At the r2SCAN level, intermetallic Sr3Ga9Al2 [Immm, No. 71] shows a spectral position of the reflectivity minimum of 740 nm and a dip reflectivity R_dip of 59 %.
According to r2SCAN, Ba3Co(CN)3 [P6_3/m, No. 176] has a ΔEf of -0.73 eV/atom.
According to r2SCAN, Ca5C4S [Cm] has a ΔEf of -0.56 eV/atom.
According to r2SCAN+U, Sr2ZrWO6 (strontium zirconium tungsten oxide) [P-1, No. 2] has an avg. Bader vol. (Sr) of 16.3 Å3, an avg. Bader vol. (Zr) of 9.8 Å3, an avg. Bader vol. (W) of 10.8 Å3 and an avg. Bader vol. (O) of 13.5 Å3.